{"compound": "α-cristobalite SiO2(101) with 4.9 NH2 per nm²", "system": "band of the Si-N stretch of NH2 bonded to Hf and Si (mixed with the motion of the slab's own bonds; one mode per cell) at the reacting site after the step N-H* + Hf(NEtMe)4 → N-Hf(NEtMe)3* + HNEtMe, 1.6 nm² cell", "method": "r2SCAN+rVV10", "remark": "one of several forms of this termination; the product may have lower forms; less sure, as it couples to atoms that were held", "share of the named motion in the band [%]": 64}